Computed values

Compound; Space group; Case; Functional; Remark; Work function Φ [eV]
Y-Sc-Pd-Zn compound YSc2Pd4Zn; R-3m, no. 166; (11-20)-oriented surface, 6.8-Å-thick slab; r²SCAN+SOC; -; 3.6
Ta-Nb compound TaNb9; P4/mmm, no. 123; (1 0 1)-oriented surface, 12.8-Å-thick slab; PBEsol; -; 3.7
Ta8Co; I4/mmm; (110) surface, 6.8 Å film; N12; -; 4.6
V-Fe compound V6Fe7; R-3m, no. 166; (10-11)-oriented surface, 3.9-Å-thick slab; PBEsol; doubtful; 4.3
titanium niobium antimonide (Ti2NbSb); P4/mmm, no. 123; (1 1 0)-oriented surface, 4.9-Å-thick slab; r2SCAN; -; 4.3
Ba-Sr-Pd compound Ba2SrPd; Immm, no. 71; (0 1 0)-oriented surface, 6.1-Å-thick slab; SG4; -; 2.2
Mn-Fe-Ni compound MnFe5Ni6; C2/m, no. 12; (1 0 0)-oriented surface, 6.1-Å-thick slab; PBEsol; -; 5.0
Co-Cu-Sn compound Co2CuSn4; R-3m, no. 166; (10-11)-oriented surface, 10.5-Å-thick slab; PBEsol; -; 4.4
Zr2AuC; Cmcm; (100) surface, 4.9 Å film; HSE06; -; 3.5
Mn-Fe-Pt-Ni compound Mn2Fe3Pt2Ni3; P4mm, no. 99; (1 1 0)-oriented surface, 3.7-Å-thick slab; r²SCAN+rVV10; not the ground state; 4.7
Ti-In-Al compound Ti3InAl2; P4/mmm, no. 123; (1 0 1)-oriented surface, 8.4-Å-thick slab; r²SCAN+D3(BJ)-ATM; -; 3.8
titanium vanadium carbide (TiVC2); P6_3/mmc, no. 194; (11-20)-oriented surface, 6.0-Å-thick slab; PBEsol; -; 3.8
Ir-Pt compound IrPt; P4/nmm, no. 129; (1 0 0)-oriented surface, 8.2-Å-thick slab; PBEsol; -; 5.3
Ag5Cu; P4/mmm; (110) surface, 4.0 Å film; PBEsol; doubtful; 4.6
MoNiSi; Pnma; (010) surface, 9.0 Å film; HSE06; -; 4.7
Ru-Ir-Pd compound RuIrPd; P3m1, no. 156; (11-20)-oriented surface, 6.8-Å-thick slab; HSE06; -; 4.7
Ir-Co-Ni-Al compound IrCoNiAl3; Amm2, no. 38; (0 1 0)-oriented surface, 8.2-Å-thick slab; HSE06; doubtful; 4.8
Ni-In compound Ni3In; P6_3/mmc, no. 194; (0001)-oriented surface, 8.3-Å-thick slab; HSE06; doubtful; 4.4
Ti2WSi2; P4/mbm; (100) surface, 9.7 Å film; r²SCAN+SOC; -; 4.3
ScTa2Ga4; I4/mmm; (101) surface, 8.4 Å film; PBEsol; -; 4.6
Mn-Ag-Al compound MnAgAl2; P4/mmm, no. 123; (1 1 0)-oriented surface, 5.9-Å-thick slab; HSE06; -; 4.5
iron germanide (Fe3Ge2); R-3m, no. 166; (10-11)-oriented surface, 12.5-Å-thick slab; PBEsol; -; 4.7
MgNi6Ge6; P6/mmm; (10-11) surface, 7.6 Å film; HISS; -; 4.8
C1 Ge9 (0 1 0); Cm, no. 8; 3.9-Å-thick slab; r2SCAN; -; 4.6